DFT results

Compound & Symmetry & Case & Method & Result \\
\hline
Ga7P3As2Sb2 & R3m & - & DFT (r2SCAN) & lowest optical-branch frequency at the BZ center (negative for an imaginary mode) 34.03 cm⁻¹; Tr(κ_L)/3 at 300 K 19.23 W/(m·K); lattice thermal conductivity perpendicular to the c axis at 300 K 22.64 W/(m·K); c-axis component of the lattice thermal conductivity tensor at 300 K 12.42 W/(m·K); direction-averaged lattice contribution to the thermal conductivity at 300 K with every element isotopically pure 19.66 W/(m·K) \\
PdCu7 & Fm-3m & - & MACE-MPA-0 (machine-learned potential) & lowest optical-branch frequency at the BZ center (negative for an imaginary mode) 92.30 cm⁻¹ \\
Co2HfSi2 & I4/mmm & +2% biaxial strain in the (110) plane, other dimensions held & hybrid DFT (HSE06) & lowest optical-branch frequency at the BZ center (negative for an imaginary mode) 122.4 cm⁻¹ \\
Mg2ZnHg3Se3Te3 & Cm & - & DFT-PBEsol & lowest optical-branch frequency at the BZ center (negative for an imaginary mode) 25.60 cm⁻¹ \\
MgBePb2P4 (magnesium beryllium lead phosphide) & I-4 & - & PET-OMAD-S (machine-learned potential) & lowest optical-branch frequency at the BZ center (negative for an imaginary mode) 62.05 cm⁻¹ \\
Ba2AuP (barium gold phosphide) & Fm-3m & - & vdW-DF2 & lowest optical-branch frequency at the BZ center (negative for an imaginary mode) 62.36 cm⁻¹ \\
TiNH & F-43m & +1.5% shear strain between [001] and [110] & PET-OMat-S (machine-learned potential) & lowest optical-branch frequency at the BZ center (negative for an imaginary mode) 319.8 cm⁻¹ \\
PF3 & Ama2 & at 2 GPa & rVV10 & lowest optical-branch frequency at the BZ center (negative for an imaginary mode) 71.38 cm⁻¹ \\
intermetallic NbRu2Pt & P4/mmm & +2.25% shear strain between [100] and [001] & DFT-PBEsol & lowest optical-branch frequency at the BZ center (negative for an imaginary mode) 130.6 cm⁻¹ \\
Cs2Cd3Zr2S8 (cesium cadmium zirconium sulfide) & P-1 & - & MACE-MPA-0+D3(BJ) (machine-learned potential) & lowest optical-branch frequency at the BZ center (negative for an imaginary mode) 30.57 cm⁻¹ \\
Mg2CdZnO4 & Amm2 & - & DFT (r2SCAN) & lowest optical-branch frequency at the BZ center (negative for an imaginary mode) 73.38 cm⁻¹; Tr(κ_L)/3 at 300 K 18.50 W/(m·K); direction-averaged lattice contribution to the thermal conductivity at 300 K with every element isotopically pure 19.48 W/(m·K) \\
K2P2SO5 & Imm2 & - & DFT-PBEsol & lowest optical-branch frequency at the BZ center (negative for an imaginary mode) 29.77 cm⁻¹; average high-frequency dielectric constant 2.141; mean long-wavelength refractive index 1.463 \\
InAl5P4As2 & P3m1 & on the lattice of InAl5P4Sb2 & PET-MAD-S 1.6 (machine-learned potential) & lowest optical-branch frequency at the BZ center (negative for an imaginary mode) 42.69 cm⁻¹ \\
CsCo2P2 (cesium cobalt phosphide) & I4/mmm & - & PET-OMat-S (machine-learned potential) & lowest optical-branch frequency at the BZ center (negative for an imaginary mode) 65.89 cm⁻¹ \\
WMo3S8 & P-6m2 & +2.25% shear strain between [1-100] and [0001] & PET-OMAD-S+D3(BJ) (machine-learned potential) & lowest optical-branch frequency at the BZ center (negative for an imaginary mode) 19.86 cm⁻¹ \\
ordered LiGa0.5Al0.5O2 & I-4 & - & DFT (LDA) & lowest optical-branch frequency at the BZ center (negative for an imaginary mode) 248.6 cm⁻¹ \\